## gas-phase ion-pair formation e⁻ + ZnMe(NEtMe) → Zn(NEtMe)⁺ + CH3⁻ + e⁻
ωB97M-V//ωB97X-D3(BJ) results
remark: not checked against measurements
thermochemical threshold Eth(0 K): 10.42 eV